DFT results

Crystal	Space group	Case	Method	Remark	Highest optical phonon frequency at Γ [cm⁻¹]
zinc-blende SnGe	-	at 1.5 GPa	PET-OMat-S (machine-learned potential)	without LO-TO splitting	230
normal spinel manganese gallate	-	-	SevenNet-l3i5 (machine-learned potential)	not the ground state; without LO-TO splitting	660
SnSi5	P3m1, no. 156	-	DFT (LDA)	without LO-TO splitting	494
InGaSSe	P-6m2, no. 187	at 2 GPa	MACE-MPA-0+D3(BJ) (machine-learned potential)	without LO-TO splitting	315